Calculations on YPt2Zn3 (#44) with DFT-r2SCAN yield a resistivity at 300 K of 32 μΩ cm.